[r²SCAN] As4Cu2Sr [I4/mmm, tetragonal]: density = 5.54 g/cm^3, energy relative to the most stable decomposition products = 133 meV per atom, energy of cohesion = 3.31 eV per atom, density of states at the Fermi level = 0.35 per eV per atom
[r²SCAN] Cu2HPd2 [P4/mmm, tetragonal]: density = 10.13 g/cm^3, energy relative to the most stable decomposition products = 19 meV per atom, energy of cohesion = 3.76 eV per atom, density of states at the Fermi level = 0.25 per eV per atom
[r2SCAN+rVV10] TlCuThTe3 [Cmcm]: density = 7.69 g/cm^3, energy relative to the most stable decomposition products = -10 meV per atom, energy of cohesion = 4.26 eV per atom
[r2SCAN+rVV10] AcCl4F2La [P-6m2, hexagonal]: density = 4.57 g/cm^3, energy relative to the most stable decomposition products = 54 meV per atom, energy of cohesion = 5.31 eV per atom